Computed values

formula  system  functional  remark  log10 of an upper bound on the rate constant in s⁻¹ (300 °C, in 100 Pa of N2)
gas-phase reaction CH3C(O)CHO → OCHCO + CH3  -  a collision-limit estimate on ωB97M(2)//PBE0-D3(BJ) with Lindemann falloff  not checked against measurements  -13.4
gas-phase reaction CH3C(CH2)NH2 → CH3C(CH2)NH + H  -  a collision-limit estimate on ωB97M(2)//PBE0-D3(BJ) with Lindemann falloff  not checked against measurements  -17.7
gas-phase reaction Rh(acac)(cod) → Rh(acac) + cod  acac: acetylacetonate, cod: 1,5-cyclooctadiene  a collision-limit estimate on ωB97M(2)//PBE0-D3(BJ) with Lindemann falloff  not checked against measurements; a ground state's spin is unsure  -15.7
gas-phase reaction Ir(EtCp)(cod) → Ir(cod) + EtCp  cod: 1,5-cyclooctadiene  a collision-limit estimate on CCSD(T)//PBE0-D3(BJ) with Lindemann falloff  not checked against measurements  -22.8
gas-phase reaction Al(iPr-amd)I2 → Al(CH3)I2 + CH3CH(CH3)NCNCH(CH3)CH3  iPr-amd: N,N'-diisopropylacetamidinate  transition-state theory on PBE0-D3(BJ) with Lindemann falloff  the same calculation in ωB97M-V missed its lab check on main-group rates; the saddle lies below the separated products; a bond opens before this saddle, over an unknown barrier  -9.4
gas-phase reaction TaF3 → TaF2 + F  -  a collision-limit estimate on CCSD(T)//PBE0-D3(BJ) with Lindemann falloff  not checked against measurements; a ground state's spin is unsure; the products need a change of spin  -43.3
gas-phase reaction CH3CH(CH3)NCHCH3 → CH3CHNCHCH3 + CH3  -  a collision-limit estimate on ωB97M-V//PBE0-D3(BJ) with Lindemann falloff  not checked against measurements  -10.0
the gas-phase reaction Al(N(CH3)2)2(EtCp) → Al(N(CH3)2)2 + EtCp  -  a collision-limit estimate on r2SCAN-D4//PBE0-D3(BJ) with Lindemann falloff  not checked against measurements  -5.6
gas-phase reaction Mo(PhMe)2 → Mo(PhMe) + PhMe  -  a collision-limit estimate on PBE0-D3(BJ) with Lindemann falloff  not checked against measurements  -11.1
gas-phase reaction Ir(EtCp)(cod) → Ir(cyclo[C(CH2)CHCHCHCH])(cod) + CH3  cod: 1,5-cyclooctadiene  a collision-limit estimate on PBE0-D3(BJ) with Lindemann falloff  not checked against measurements  -10.6
gas-phase reaction Si(CH3)3(N(C(CH3)(NCH(CH3)2))(CH(CH3)2)) → Si(CH3)3(N(C(CH3)(NCHCH3))(CH(CH3)2)) + CH3  -  a collision-limit estimate on r2SCAN-D4//PBE0-D3(BJ) with Lindemann falloff  not checked against measurements  -4.5
gas-phase reaction TiBr3 → TiBr2 + Br  -  a collision-limit estimate on ωB97M(2)//PBE0-D3(BJ) with Lindemann falloff  not checked against measurements  -19.4
the gas-phase reaction Co(iPr-amd)2 → Co(iPr-amd)(CH3) + CH3CH(CH3)NCNCH(CH3)CH3  iPr-amd: N,N'-diisopropylacetamidinate  transition-state theory on ωB97M(2)//PBE0-D3(BJ) with Lindemann falloff  the same calculation in ωB97M-V missed its lab check on main-group rates; the saddle lies below the separated products; a bond opens before this saddle, over an unknown barrier  -8.1
gas-phase reaction MoOBr2 → MoOBr + Br  -  a collision-limit estimate on ωB97M-V//PBE0-D3(BJ) with Lindemann falloff  not checked against measurements  -19.4
gas-phase reaction Ni(Me-amd)2 → Ni(Me-amd)(CH3) + CH3NCNCH3  Me-amd: N,N'-dimethylacetamidinate  transition-state theory on CCSD(T)//PBE0-D3(BJ) with Lindemann falloff  the same calculation in ωB97M-V missed its lab check on main-group rates; the saddle lies below the separated products; the program warned about an electronic state; a ground state's spin is unsure; a bond opens before this saddle, over an unknown barrier; the products need a change of spin  -5.4
gas-phase reaction Al(CH3CH2CH2CH2)(CH3)2 → Al(C2H4)(CH3)2 + C2H5  -  a collision-limit estimate on ωB97M(2)//PBE0-D3(BJ) with Lindemann falloff  not checked against measurements  -9.1